{"compound": "4H-GeC", "space_group": "P63mc", "system": "-3% uniaxial strain along [0001]", "method": "LMBJ", "calculated energy gap [eV]": 2.7}
{"compound": "cubic Sc₆Mg₂O", "space_group": "Fm3̄m, #225", "system": "-1.2% biaxial strain in the (001) plane", "method": "r2SCAN+D3(BJ)-ATM", "V/N [Å³/atom]": 20}
{"compound": "orthorhombic ReWNb₂S₈", "space_group": "Pmm2, #25", "method": "GGA-PBEsol", "average DOS within approximately ±0.4 eV of the Fermi level [states/eV per atom]": 0.461}
{"compound": "rhombohedral PdPt₂NiSc₄", "space_group": "R3̄m, #166", "method": "mBEEF", "V/N [Å³/atom]": 17}
{"compound": "monoclinic PbSr₂B₃P₃O₁₅", "space_group": "C2, #5", "system": "+3% uniaxial strain along [100], other dimensions held", "method": "PET-OMat-S (machine-learned potential)", "strain-induced change in total energy [meV/atom]": 4.457, "σ (uniaxial, tension positive) [GPa]": 3.716}
{"compound": "cubic NiSr₂O₄", "space_group": "Fd3̄m, #227", "method": "r2SCAN meta-GGA", "magnetic moment per atom [μB/atom]": 0.6}
{"compound": "CTe2", "space_group": "Pbcn", "method": "HSE06+D3", "V/N [Å³/atom]": 39}
{"compound": "cubic TlCaO₃", "space_group": "Pm3̄m, #221", "method": "GGA-PBEsol", "V/N [Å³/atom]": 15}